First-principles data

Crystal  Space group  Case  Functional  Remark  Result
amorphous Ta₂O₅ with an areal OH density of 4.7 groups/nm²  -  reaction O-H* + AlCl3 → O-AlCl2* + HCl (first ligand exchange), A = 1.27 nm² per surface cell  r2SCAN+rVV10  one patch of a glass that a learned potential made  length of the new Al-O bond in the product 1.73 Å
amorphous 2:3:1 indium-gallium-zinc oxide  -  O atom (bonded to 4 In; 3.44 Å from the defect) at an O vacancy (charge +2; the missing O was bonded to 4 In; nearest metals In at 2.0 Å, In at 2.3 Å, In at 2.3 Å, In at 2.4 Å and Ga at 3.8 Å)  LAK on r2SCAN geometries  such values missed their lab check; a learned potential made the glass; includes a lasting rearrangement of the glass  quadrupole coupling C_Q of ¹⁷O 2.85 MHz
zinc-blende GaAs  F-43m  Pt on Ga's site, charge +1, spin 1, about Cs symmetry, nucleus: As with 4 Ga at 2.45 to 2.46 Å, 6.18 Å from the atom with the most spin  PBEsol on HSE06 geometries  the ground state is unsure; sensitive to the k-mesh  quadrupole coupling eQVzz/h of ⁷⁵As 15.8 MHz; net spin on the atom (in its Voronoi cell) 0.024 electrons
gaseous AlFCl  -  name: chlorofluoroaluminium  binary-encounter-Bethe (BEB) theory on G0W0 levels//ωB97X-D3(BJ)  not checked against measurements  total electron-impact ionization cross section at 70 eV 7.22 Å²; total electron-impact ionization cross section at 100 eV 7.02 Å²; total electron-impact ionization cross section at 200 eV 5.59 Å²; total electron-impact ionization cross section at 500 eV 3.30 Å²; total electron-impact ionization cross section at 1000 eV 2.01 Å²
amorphous In-Ga-O with In:Ga = 2:1  -  In atom (bonded to 6 O; 3.62 Å from the defect) at an O vacancy holding one H (charge +1; as H on metal; the missing O was bonded to 4 In; nearest metals In at 2.2 Å, In at 2.2 Å, In at 2.4 Å, In at 2.6 Å and In at 3.6 Å)  HSE06 on r2SCAN geometries  such values missed their lab check, which had only other elements; a learned potential made the glass  quadrupole coupling C_Q of ¹¹⁵In -168 MHz
amorphous In-Ga-Zn oxide (In:Ga:Zn = 4:1:1)  -  O atom (of those within 4 Å) whose 1s level changes most at an O vacancy (charge 0)  r2SCAN with half a core hole  such values missed their lab check; a learned potential made the glass; some sites may ionize in a larger cell; some sites aren't minima in HSE06; some sites include a lasting rearrangement of the glass  onset of the O K-edge absorption (where the cross-section reaches 0.25 Mb, with 1 eV broadening, calibrated to ZnO's measured peak, mean over 25 sites) 531.27 eV; onset of the O K-edge absorption (where the cross-section reaches 0.25 Mb, with 1 eV broadening, calibrated to ZnO's measured peak, lowest of 25 sites) 530.31 eV; onset of the O K-edge absorption (where the cross-section reaches 0.25 Mb, with 1 eV broadening, calibrated to ZnO's measured peak, highest of 25 sites) 532.20 eV; scatter (1σ) of the onset of the O K-edge absorption (over 25 sites) 0.59 eV; onset of the O K-edge absorption (where the cross-section reaches 0.25 Mb, with 1 eV broadening, calibrated to ZnO's measured peak, mean over the 4 sites where it's bonded to 2 In and 1 Ga) 531.69 eV; onset of the O K-edge absorption (where the cross-section reaches 0.25 Mb, with 1 eV broadening, calibrated to ZnO's measured peak, mean over the 3 sites where it's bonded to 2 In and 1 Zn) 530.80 eV
hydroxylated α-cristobalite SiO₂(101) (single silanols, 4.9 OH/nm²)  -  reaction O-GeH3* + H2O → O-GeH2(OH)* + H2 (co-reactant's ligand exchange; following O-H* + Ge2H6 → O-GeH3* + GeH4; the grafted Ge is bonded to one O of the surface; GeH3 = germyl), in-plane supercell area of 1.63 nm²  transition-state theory on rev-vdW-DF2//r2SCAN+rVV10  r2SCAN+rVV10 missed its lab check on barriers  log10 of the rate of crossing the barrier in s⁻¹ (from the gas at 1 Torr, per free site, 100 °C) -13.0; log10 of the rate of crossing the barrier in s⁻¹ (from the gas at 1 Torr, per free site, 200 °C) -10.3; log10 of the rate of crossing the barrier in s⁻¹ (from the gas at 1 Torr, per free site, 300 °C) -8.6; log10 of the rate of crossing the barrier in s⁻¹ (from the gas at 1 Torr, per free site, 400 °C) -7.3; log10 of the rate constant of crossing the barrier in s⁻¹ (from the adsorbed state, 100 °C) -10.6; log10 of the rate constant of crossing the barrier in s⁻¹ (from the adsorbed state, 200 °C) -6.2
amorphous In-Zn-O with In:Zn = 1:2  -  O atom (bonded to 2 In and 2 Zn; 2.88 Å from the defect) at an O vacancy (charge 0; the missing O was bonded to 3 In and 2 Zn; nearest metals Zn at 1.6 Å, In at 1.9 Å, In at 2.4 Å, Zn at 2.4 Å and In at 2.7 Å)  LAK on r2SCAN geometries  such values missed their lab check; a learned potential made the glass; includes a lasting rearrangement of the glass  quadrupole coupling C_Q of ¹⁷O 3.29 MHz
breaking of the Si–O bond in the SiO₂ model compound Si(OSiH₃)(OH)₂-OH by the HO₂⁻ ion (its O–O bond remaining unbroken) under aqueous conditions  -  associative pathway, 3 additional explicit waters, etchant concentration 1 mol/L  LC-ωPBE-D3(BJ)/SMD//B3LYP-D4  this method missed its lab check; the change with temperature is unreliable  log10 of the Eyring rate per bond in s⁻¹ (80 °C, 1 mol/L of etchant) 1.2
amorphous In-Ga-O with In:Ga = 1:2  -  O atom (bonded to 3 Ga; to 2 Ga without the defect; 2.98 Å from the defect) at interstitial H (charge -1; as H on metal; nearest metals Ga at 1.6 Å, In at 2.5 Å, Ga at 2.7 Å, Ga at 2.8 Å and In at 3.5 Å)  DFT-r2SCAN  such values missed their lab check; a learned potential made the glass; usually not the lowest form at this charge; includes a lasting rearrangement of the glass  quadrupole coupling C_Q of ¹⁷O 5.15 MHz; field-gradient asymmetry η 0.77
gaseous Cr(CO)4(OH2)  -  name: aquatetracarbonylchromium  ωB97X-D3(BJ)  -  shortest Cr-C distance (center to ligand) 1.835 Å; longest Cr-C distance (center to ligand) 1.899 Å; Cr-O distance (center to ligand) 2.114 Å; smallest C-Cr-C angle 87 degrees; largest C-Cr-C angle 171 degrees; smallest C-Cr-O angle 94 degrees
formation of [Hf(C₂O₄)₂(OH)₂(H₂O)]²⁻ from [Hf(C₂O₄)(OH)₄]²⁻ and C₂H₂O₄ in aqueous solution with release of H₂O  -  ligand, in any protonation state: oxalate  ωB97M-V/SMD//B3LYP-D4 with 12 explicit outer waters plus a DLPNO-CCSD(T) correction found without them  not checked against measurements, and ωB97M-V/SMD's mean absolute error on binding constants is 2.5 log units  log10 of the equilibrium constant at 25 °C 17.9
Ta at the Σ9 (114)[11̄0] symmetric tilt grain boundary in bcc W  -  W-site substitution, solute areal density 1.17 nm⁻²  LAK + Landauer transport  the same calculation in r2SCAN missed its lab check on pure metals' clean boundaries; may not be converged  specific resistance added to the clean boundary's 0.010 fΩ m²; specific resistance 1.55 fΩ m²; mean electron reflection probability 54.3 %; Landauer conductance per area 0.3497 ×10¹⁵ S/m²
TiO₂ (amorphous)  -  one triplet O2 molecule, at one cell's bottleneck, in a ring of 4 Ti and 4 O atoms, centred 1.95 Å from the nearest atom of the undisturbed glass, closest contact O to Ti 2.26 Å  r2SCAN on r2SCAN+rVV10 geometries  not checked against measurements; a learned potential made the glass; bonds of the glass change; the search can miss sites where the gas takes an electron or reacts; the gas is partly an ion, which semilocal DFT favours; a lower path may be missing  barrier to permeation (highest point of the easiest path through the glass, relative to the free gas) 3.53 eV; barrier to diffusion (highest point of the easiest path through the glass, relative to the lowest site) 2.36 eV
pristine MgO(100)  -  ordered monolayer of the carboxylic acid C5H10O2 (R-COOH → RCOO* + H*, R = butyl, H* on a surface anion), Γ = 3.79 molecules nm⁻², 1/cell  rev-vdW-DF2  -  number of gauche bonds in the tails 0 per cell; mean number of bonds to the surface 2 per molecule; mean bond length from the molecule's O to the surface's Mg 2.07 Å
the reaction Ir(EtCp)(chd)* → Ir(cyclo[C(CHCH3)CHCHCHCH])(chd)* + H* on Ir(111) precovered with 5.6 CO per nm²  -  1.61 nm² cell, chd: 1,3-cyclohexadiene  r2SCAN+rVV10//rev-vdW-DF2  the same calculation in rev-vdW-DF2 missed its lab check on clean surfaces' barriers  activation barrier from the adsorbed reactant 0.74 eV; energy of the transition state less that on the clean surface, both relative to the gas 0.28 eV
amorphous 3:2:1 indium-gallium-zinc oxide  -  Zn atom (neighbours O at 1.94, 1.97, 2.02 and 2.08 Å; nearest metal In at 3.00 Å; 2.35 Å from the defect) at an O vacancy (charge +2; the missing O was bonded to 1 Ga and 3 Zn; nearest metals Zn at 2.4 Å, Zn at 2.5 Å, Zn at 2.6 Å, Ga at 2.7 Å and In at 3.1 Å)  DFT-r2SCAN  not checked against measurements; a learned potential made the glass; without the cell's charged background, about 0.2 eV higher per unit of positive charge; with the core hole its sign may differ  initial-state Zn 1s binding-energy shift (relative to its element's mean in the defect-free film) 0.33 eV; initial-state Zn 1s binding-energy shift (relative to the same atom without the defect) 0.82 eV
Ge dangling bond back-bonded to three Ge atoms, plus added OH, near the HfO₂/Ge(001) interface  -  0.4 Å beneath the top (001) surface of Ge in contact with HfO₂, interface 1  DFT-r2SCAN  one site in one model; shallow levels aren't counted; a lower structure may be missing; the passivant also bonds to other atoms; includes a wider rearrangement of the stack  stable charge across the gap of Ge 0.00 e
hexagonal AlN  P6₃mc  N-site C at an a-type TED, Burgers vector 1/3⟨11-20⟩, line along [0001], glide plane (1-100), core structure: 4 ring, one defect per 10.0 Å of line  dielectric-dependent r2SCAN hybrid on r2SCAN geometries  the same calculation in r2SCAN missed its lab check in Si  binding energy to the dislocation (positive if they attract, charge -1) 2.05 eV
third activated complex formed as water breaks the Si–N bond of Si(NHSiH₃)(NH₂)₂-NH₂ (a cluster mimicking silicon nitride) with the help of NH₃ in an aqueous medium  -  3 further explicit waters, etchant at 1 mol/L, associative path; at this point: Si-N breaks  ωB97M-V/SMD//B3LYP-D4  -  Si-N Wiberg bond order (bond to the leaving group) 0.17; intrinsic atomic orbital charge on the central Si 1.76 e; intrinsic atomic orbital charge on the leaving N -0.82 e
SiO₂ on Si₀.₅Ge₀.₅(001) coherently strained to Si  -  Si dangling bond (backed by two Si and one Ge, a model of the Pb1 centre) near the interface, 1.0 Å into the Si0.5Ge0.5 from interface 1, total charge 0, reaction: Si• + NH3 → Si-NH2 + H  DFT-HSE06  one path at one site in one model; the bonds that change differ from those named; the released atom ends up bonded, not free; not checked against measurements  energy of the initial state relative to the neutral dangling bond alone and NH3 in the gas 0.21 eV; energy of the transition state relative to the neutral dangling bond alone and NH3 in the gas 1.96 eV
one Se atom on free-standing graphene with a divacancy whose 4 rim atoms are replaced by N  -  -  HSE06-D3(BJ) on r2SCAN+rVV10 geometries  r2SCAN+rVV10 missed the one such barrier measured; the top is no saddle, but the path's highest minimum; partly strain, at r2SCAN+rVV10's lattice constant  energy relative to the free atom (at the transition state for passing through) -1.19 eV
3C-SiC  -  manganese interstitial defect  DFT-HSE06  a lower state may be missing; less sure for a partly filled d or f shell; this method missed its lab check  transition level above valence band (+1/0) 2.07 eV; transition level below conduction band (+1/0) 0.16 eV
β-Si₃N₄(0001) (NH₂: 6.0 nm⁻², NH: 6.0 nm⁻²)  -  band of the symmetric N-H stretch of weakly hydrogen-bonded NH2 bonded to Hf and Si (one mode per cell) at the reacting site before the step N-Hf(NH2)(NEtMe)2* + NH3 → N-Hf(NH2)2(NEtMe)* + HNEtMe (earlier: Hf(NEtMe)4 binds at N-H and loses NEtMe as HNEtMe, then NH3 replaces the grafted group's NEtMe with NH2, releasing HNEtMe), in-plane cell area of 1.5 nm²  r2SCAN+rVV10  such values missed their lab check in r2SCAN+rVV10; rough for a hydrogen-bonded group  anharmonic wavenumber (Morse estimate) 3295 cm-1